Computed values

- a-InGaZnO (In:Ga:Zn = 3:1:2), Ga atom (bonded to 4 O; to 5 O without the defect; 2.29 Å from the defect) at an O vacancy (charge 0; the missing O was bonded to 2 In and 1 Ga; nearest metals In at 1.7 Å, In at 1.9 Å, Ga at 2.3 Å, In at 3.3 Å and In at 3.7 Å): LAK on r2SCAN geometries (remark: such values missed their lab check; a learned potential made the glass; it may ionize in a larger cell; the sign means little, as η is near 1) gallium-71 quadrupolar coupling C_Q -22.0 MHz
- the gas-phase dissociative ionization e⁻ + SnH2(CO) → SnH2 + CO⁺ + 2 e⁻: PBE0-D3(BJ)//ωB97X-D3(BJ) (remark: not checked against measurements) minimum energy thermochemically required for the reaction at 0 K 14.52 eV